First-principles data

With LAK on r²SCAN geometries, we obtain for an O atom (bonded to 1 Ga and 2 Zn; 3.85 Å from the defect) at interstitial H (charge +1; as a hydroxyl; nearest metals In at 2.3 Å, Zn at 2.4 Å, Zn at 2.4 Å, Ga at 2.7 Å and In at 2.8 Å) in melt-quenched amorphous InGaZnO₄ (quench rate 3 K/ps) (remark: such values missed their lab check; a learned potential made the glass; includes a lasting rearrangement of the glass; the sign means little, as η is near 1) a ¹⁷O quadrupolar coupling constant C_Q of -4.07 MHz.